Calculated properties

PBE+D3(BJ) gives a 2D sheet of NbMoS4 (Cm) (3 layers thick) a cleaving energy of 0.62 J/m^2. revPBE predicts that the (001) facet of C54 TiSi2 (slab thickness = 10.7 Å) has a theoretical energy band gap of 0.00 eV. Experimentally, bulk TiSi2 (face-centred orthorhombic, Fddd) has a band gap of 0 eV (a metal, no gap). DFT-PBEsol gives the (0001) facet of hexagonal close-packed Pb (slab thickness = 14.6 Å) a specific surface energy of 0.44 J/m^2. When Pb (fcc, Fm-3m) is measured, the mean surface energy is 0.6 J/m². DFT (LDA) gives the (100) facet of costibite CoSbS (Pmn21) (slab thickness = 9.0 Å) a work function Φ of 5.05 eV.